zinc-blende InP in F-43m, Li on In's site, net spin 0 μB at charge 0 and 1 μB at charge -1; HSE; (0/1-) defect level above the top of the valence band: 0.06 eV; (0/1-) defect level below the bottom of the conduction band: 1.28 eV
single Y adatom on a free-standing pristine 1T-SnS2 monolayer, where it lands; r2SCAN+rVV10 (remark: the spin state depends on the k-mesh); Hirshfeld spin moment of Y: 0.03 μ_B; total magnetic moment: 1 μ_B
a-InGaZnO4 functionalized with OH at 6.9 groups/nm², N atom (in C6H18HfN3; bonded to 2 C and Hf, and to Ga of the surface) of the adsorbed product of the step O-H* + Hf(NMe2)4 → O-Hf(NMe2)3* + HNMe2, coverage 0.86 per nm²; r2SCAN on r2SCAN+rVV10 geometries (remark: one small patch, and a learned potential made the glass; the surface is metastable, as it has a lower form; the product may have lower forms); Bader atomic charge q(N) in the electronic ground state: -1.28 e; Bader charge on core-ionised N, counting the hole's positive charge: -1.21 e; change in adsorbate Bader electron population from the ground state to the core-hole state (overestimates electron transfer): 0.26
gas-phase ion-pair formation e⁻ + AlCl2(Me-amd) → AlCl(Me-amd)⁺ + Cl⁻ + e⁻, Me-amd: N,N'-dimethylacetamidinato; B2GP-PLYP-D3(BJ)//ωB97X-D3(BJ) (remark: not checked against measurements); thermochemical threshold Eth(0 K): 7.30 eV
α-cristobalite SiO2(101) surface with 4.9 single silanol groups/nm², reaction O-ZrCl3* + H → O-ZrCl2* + HCl (ligand's removal by a hydrogen atom; following O-H* + ZrCl4 → O-ZrCl3* + HCl; the grafted Zr is bonded to one O and one OH of the surface), 1.63 nm² cell; transition-state theory on RPBE//r2SCAN+rVV10 (remark: not checked against measurements; the products lie above the transition state); log_10 r for barrier crossing from the gas phase (r in s⁻¹ per unoccupied site, p = 1 Torr, T = 100 °C): 2.1; log_10 r for barrier crossing from the gas phase (r in s⁻¹ per unoccupied site, p = 1 Torr, T = 200 °C): 2.8; log_10 r for barrier crossing from the gas phase (r in s⁻¹ per unoccupied site, p = 1 Torr, T = 300 °C): 3.3; log_10 r for barrier crossing from the gas phase (r in s⁻¹ per unoccupied site, p = 1 Torr, T = 400 °C): 3.7
wurtzite ZnO doped with Y (8.33% of cation sites), charge-compensated by cation vacancies (4.17% of cation sites), stress-free, one quasi-random Zn42Y4O48 cell; r2SCAN+rVV10 (remark: not checked against measurements; the cell is held, and may deform if free); low-frequency dielectric constant for E ⊥ c, clamped cell: 13.00; static relative permittivity εr along c at constant strain: 12.28
Cu (111), bare, reaction [C2H3O2]* + Hf(NEtMe)4 → NEtMe* + [C2H3O2]Hf(NEtMe)3* (Hf(NEtMe)4 = tetrakis(ethylmethylamido)hafnium) at a full inhibitor layer of acetic acid (bound by AcOH → C2H3O2* + ½ H2; 6.7 per nm²), less one molecule per cell,, 1.48 nm² cell, gas at 10 Pa; transition-state theory on r2SCAN+rVV10 (remark: not checked against measurements; an unconfirmed saddle; with estimated vibrations); log10 of the first-order pre-exponential factor for reaction of the adsorbed species in s⁻¹ at 250 °C: 12.4; log k (base 10, k in s⁻¹) for the surface reaction from the adsorbed state at 250 °C: -1.6
amorphous HfO2 with 6.7 OH per 100 Å² of surface, reaction O-H* + Hf(OtBu)4 → O-Hf(OtBu)3* + tBuOH (Hf(OtBu)4 = tetrakis(tert-butoxo)hafnium) at a full inhibitor layer of bis(dimethylamino)dimethylsilane (bound by SiMe2(NMe2)2 + H* → SiC4H12N* + C2H7N; 1.7 per nm²), less one molecule per cell,, 1.19 nm² cell; r2SCAN+rVV10 (remark: not checked against measurements; crowded by its periodic images; one patch of a glass that a learned potential made); reaction barrier from the adsorbed state: 0.39 eV
aqueous half-reaction [Co(OH)(H2O)5]²⁺ + H⁺ + e⁻ ⇌ [Co(H2O)6]²⁺; PBE0-D3(BJ)/SMD//B3LYP-D4 with 12 explicit outer waters (remark: the method's mean absolute error on like measurements is 0.19 V); E° vs SHE: 2.06 V
bare (0001)-oriented ruthenium surface, Cl atom (in Cl2Si; bonded to Si) of reacted SiH2Cl2 (split into Cl2Si (on Ru) and 2 × H (on Ru)), coverage 0.99 per nm²; r2SCAN+rVV10 (remark: other products may be lower); d_Cl-Si: 2.05 Å; perpendicular height above the outermost heavy atom of the adsorbate-free substrate: 3.7 Å
HfZrO4 in Pc, F on O's site next to interstitial H, polar orthorhombic phase, Hf and Zr in alternate (001) planes, charge -1, spin 1/2, on the O site with 1 Hf and 2 Zr at a mean 2.11 Å, about C1 symmetry, nucleus: H with 2 Zr at 2.04 to 2.16 Å, 1 Hf at 2.05 Å, 1 F at 2.10 Å and 3 O at 2.24 to 2.32 Å, part of the defect, 2.16 Å from the atom with the most spin; HSE (remark: this charge is never the stable one); weakest principal component of the ¹H hyperfine interaction: -9.60 MHz; ¹H A-tensor principal component of second-largest magnitude: -19.3 MHz; largest-magnitude principal value of the ¹H hyperfine tensor: -29.5 MHz
Cu native-oxide surrogate, Cu2O(100) with 5.6 bridging OH per square nanometer, reaction [C5H7O2]* + Hf(NMe2)4 → NMe2* + [C5H7O2]Hf(NMe2)3* (Hf(NMe2)4 = tetrakis(dimethylamido)hafnium) at a full inhibitor layer of acetylacetone (enol) (bound by Hacac + OH* → C5H7O2* + H2O; 2.8 per nm²), 1.43 nm² cell, gas at 10 Pa; transition-state theory on optB88-vdW//r2SCAN+rVV10 (remark: not checked against measurements; a surface atom is drawn up, over an unknown barrier; from a constrained structure, not a true saddle; in the adsorbed product the ligand only bridges to the surface; with estimated vibrations); base-10 logarithm of the reverse rate coefficient in s⁻¹ at 250 °C: 0.9